Simulation summary

Calculations on Be$_2$Si$_2$SbP$_3$ (C2, No. 5) with DD-RSH-CAM with spin-orbit coupling yield a calculated E$_g$ of 1.3 eV.
With r²SCAN+rVV10, we obtain for the lead titanium oxide Pb$_3$Ti$_2$O$_7$ (Cmc2$_1$, No. 36) a V/N of 14 Å3/atom.
Calculations on Mn on Ga's site in Ga4As3P (P-43m) with the study of a defect (r²SCAN, against HSE06's band edges) yield a defect formation energy for a midgap Fermi level, minimized over the allowed atomic chemical potentials of 0.47 eV.
Calculations on YSb$_3$Te$_6$ (R$\bar{3}$m, No. 166) with the study of doping limits (r²SCAN+rVV10, against HSE06's band edges) yield a p-type pinning energy relative to the VBM of 0.06 eV and an E$_C$ − E$_F$ at the n-type doping limit of 0.31 eV.
With the study of adsorption in HSE06+D4 (starting from r²SCAN's structures), we obtain for the MoSmO$_4$Cl(001) surface (C2/m, No. 12) a ΔE$_{ads}$(CO) at the HSE06-D4 level of -0.51 eV.
Calculations on the (111) surface of RuZn6 (Fm-3m) with r²SCAN yield an electron work function of 3.9 eV.
Calculations on the niobium beryllium boride Nb$_3$Be$_2$B$_2$ (Immm, No. 71) with PBEsol yield a formation energy per atom of -0.6 eV atom⁻¹.
With r²SCAN, we obtain for the magnesium manganese aluminum oxide MgMnAlO$_4$ (Imma, No. 74) a formation energy per atom of -2.8 eV atom⁻¹.
With RPBE, we obtain for the antiperovskite manganese nickel nitride(001) surface (remark: relaxed again into space group P-4m2) a DFT (RPBE) adsorption energy for H* of -0.42 eV.
Calculations on SrGe$_2$O$_5$ (Cmce, No. 64) with DD-r²SCANH with spin-orbit coupling yield a calculated E$_g$ of 5.6 eV.
With r²SCAN+rVV10, we obtain for KCs$_2$Sb$_2$Cl$_9$ (P$\bar{3}$m1, No. 164) a V/N of 31 Å3/atom.
Calculations on the chalcopyrite zinc germanium diarsenide(100) surface with r²SCAN yield a surface energy σ of 0.8 J m⁻².
Calculations on the intermetallic SrMg$_6$In$_2$(112) surface (P4/mmm, No. 123) with r²SCAN yield an E$_{ad}$ (intact NH$_3$, r2SCAN) of -0.80 eV.
With r²SCAN, we obtain for TaSbO$_4$ (Pnna, No. 52) a formation energy per atom of -2.4 eV atom⁻¹.
With HSE06, we obtain for BeSiP$_2$ (I$\bar{4}$2d, No. 122) a calculated E$_g$ of 1.9 eV.
With r²SCANh, we obtain for the copper scandium indium oxide Cu$_{18}$Sc$_{17}$InO$_{36}$ (P$\bar{3}$m1, No. 164) a ρ of 4.71 g/cc and an energy relative to competing phases of 3 meV/atom.